compound & space group & system & functional & remark & result \\
\hline
Ta5Al2C3 & R-3m & - & DFT-PBEsol & - & volume 13.5 A^3/atom \\
Cu$_{5}$Al$_{7}$ & Amm2 & - & MACE-MPA-0 (machine-learned potential) & without LO-TO splitting & top zone-centre optical mode 321 1/cm \\
VOCl & - & atomically thin sheet & WC & - & magnetic moment 0.67 μB per atom \\
Pd$_{2}$USi$_{2}$ & I4/mmm & +1.2% isotropic strain within the (001) plane & DFT (LDA) & - & density of states N(E) averaged over approximately E$_{F}$ ± 0.4 eV 1.557 states/eV per atom; total energy per atom referenced to zero strain 3.177 meV per atom; mean in-plane stress σ$_{∥}$ (positive = tensile) 2.312 GPa \\